A defect pair of sulfur at the oxygen position and nitrogen in an interstitial position in monoclinic hafnium(IV) oxide (space group P2_1/c) (charge -3, on the O site with 3 Hf at 2.04 to 2.14 Å, atom: Hf with 5 O at 2.04 to 2.46 Å, 1 N at 2.06 Å and 1 S at 2.51 Å, 2.1 Å from the defect) was studied in r2SCAN ΔSCF (remark: such values missed their lab check, which had only other elements; the frozen core may make Hf's shifts 10 to 20% too large), where its core-level Hf 4f binding-energy shift (relative to the perfect crystal) equals -1.24 eV, its initial-state part of the Hf 4f shift (relative to the perfect crystal) equals -0.99 eV and its final-state (screening) part of the Hf 4f shift (relative to the perfect crystal) equals -0.25 eV.